Simulation summary

Within PET-MAD-S 1.6+D3(BJ) (machine-learned potential), GeC2N4 [Pn-3m] is found to have a lowest zone-centre optic mode frequency (negative when imaginary) of -192.2 cm-1.
Sc2Ag3 [I4/mmm] (at 2.5 GPa) was studied in r²SCAN, where its lowest zone-centre optic mode frequency (negative when imaginary) equals 94.17 cm-1.
Within PBEsol, HfO6Pb2Sn [Imm2] is found to have a lowest zone-centre optic mode frequency (negative when imaginary) of -44.47 cm-1, a mean clamped-ion dielectric constant of 5.756 and an isotropically averaged refractive index n(λ → ∞) of 2.399.
Hf4Pt3NiGe4 [R3m] was studied in PET-OMat-S (machine-learned potential), where its lowest zone-centre optic mode frequency (negative when imaginary) equals 47.20 cm-1, its directionally averaged lattice thermal conductivity κL at room temperature equals 8.501 W/(m K), its κL perpendicular to c at room temperature equals 9.344 W/(m K), its c-axis lattice thermal conductivity at room temperature equals 6.816 W/(m K) and its directionally averaged lattice thermal conductivity at room temperature without isotope scattering equals 8.608 W/(m K).
Ge3Y [Cmcm] (uniaxial [010] strain of -2%) was studied in r²SCAN, where its lowest zone-centre optic mode frequency (negative when imaginary) equals 53.17 cm-1.
Within r²SCAN, AlFe [Imma] (+1% isotropic strain within the (001) plane) is found to have a lowest zone-centre optic mode frequency (negative when imaginary) of 107.2 cm-1.
Within PET-OMAD-S (machine-learned potential), V10InGa [C2/m] (+2% biaxial strain in the (100) plane, other dimensions held) is found to have a lowest zone-centre optic mode frequency (negative when imaginary) of 66.74 cm-1.
AlAsIn2P2 [P3m1] was studied in r²SCAN, where its lowest zone-centre optic mode frequency (negative when imaginary) equals 51.48 cm-1, its directionally averaged lattice thermal conductivity κL at room temperature equals 36.80 W/(m K), its κL perpendicular to c at room temperature equals 39.89 W/(m K), its c-axis lattice thermal conductivity at room temperature equals 30.61 W/(m K) and its directionally averaged lattice thermal conductivity at room temperature without isotope scattering equals 36.92 W/(m K).
Within HISS, Zn5Ag [P4/mmm] is found to have a lowest zone-centre optic mode frequency (negative when imaginary) of 59.97 cm-1.
Within rev-vdW-DF2, AlGeSbSe [P3m1] is found to have a lowest zone-centre optic mode frequency (negative when imaginary) of 50.22 cm-1.
ordered SnS0.6Te0.4 [C2/m] was studied in PBEsol, where its lowest zone-centre optic mode frequency (negative when imaginary) equals -30.76 cm-1.
Within PET-OMAD-S (machine-learned potential), BiNaTe2Zr2 [R-3m] (at 1.5 GPa) (remark: doubtful: it relaxed to a cell whose proportions differ from the given one's by over 8%) is found to have a lowest zone-centre optic mode frequency (negative when imaginary) of 70.24 cm-1.